Simulation summary

Compound & Space group & Theory & Shear modulus [GPa] & Young's modulus [GPa] \\
\hline
monoclinic Eu$_{3}$(BO$_{3}$)$_{2}$ & C2/c & r²SCAN & 35 & 91 \\
Fe5Co3 & Im-3m & r²SCAN & 122 & 306 \\
SrAl2Sb2O7 & R32 & r²SCAN & 27 & 72 \\
YAgSnSb & P4/nmm & r²SCAN & 34 & 86 \\
Li2SrSiO4 & P3121 & r2SCAN+rVV10 & 63 & 157 \\
tetragonal Ta$_{2}$CoB$_{2}$ & P4/mbm & r²SCAN & 184 & 452 \\
trigonal Co$_{4}$Al$_{5}$Si & P3m1 & r²SCAN & 96 & 238 \\
RbAgZrS3 & Cmcm & r²SCAN & 24 & 60 \\
triclinic Ag$_{2}$AuBr$_{6}$ & P$\bar{1}$ & r2SCAN+rVV10 & 4 & 10 \\
tetragonal IrBe$_{4}$Cd$_{3}$Sn$_{8}$P$_{16}$ & I$\bar{4}$ & r²SCAN & 39 & 100 \\
trigonal RbAg$_{2}$SbS$_{4}$ & P3$_{2}$21 & r2SCAN+rVV10 & 14 & 38 \\
Pd3PtAl3Si & R3 & r²SCAN & 73 & 193 \\
hexagonal AlZr$_{4}$N$_{3}$ & P6$_{3}$/mmc & GGA-PBEsol & 123 & 303 \\
orthorhombic HfBeB$_{4}$ & Cmmm & r2SCAN+rVV10 & 162 & 394 \\
triclinic RuHf$_7$Cr$_8$F$_{48}$ & P$\bar{1}$ & r2SCAN+U & 18 & 38 \\
TaNb2B4 & Immm & r²SCAN & 216 & 520 \\